DFT results

Bi2WO6 in Aea2, -2.25% uniaxial strain along [010] | HSE06 | calculated lowest direct bandgap 3.282 eV